crystal; space group; functional; avg. Bader vol. (N) [Å³]; avg. Bader vol. (H) [Å³]; avg. Bader vol. (Zn) [Å³]; avg. Bader vol. (V) [Å³]; avg. Bader vol. (C) [Å³]; avg. Bader vol. (O) [Å³]
C2H8N2O7V2Zn2; P21; r2SCAN+U+rVV10; 12.2; 4.4; 10.2; 7.7; 7.5; 16.2